At the r²SCAN level, the point defect Be_Y in YAl3N4 (Cm) (alloy with ordered site occupancies) shows a Bader charge of the Be atom (defect charge +1) of 1.71 e, a Bader charge of the Be atom (defect charge 0) of 1.73 e and a Bader charge of the Be atom (defect charge -1) of 1.73 e.